Calculated properties

[DFT (PBEsol)] tetragonal SrMoS₄ in I4₁/amd, #141: volume = 28.1 Å³ per atom
[rVV10] monoclinic S₂As₂O₉ in P2₁/c, #14, at 1.5 GPa: electron band mass = 1.32 m₀